Si: silicon with 1 B and 2 Zn added, and 1 Si removed, in charge state +1, structure f7c125 by PBEsol -> energy relative to the starting structure -0.34 eV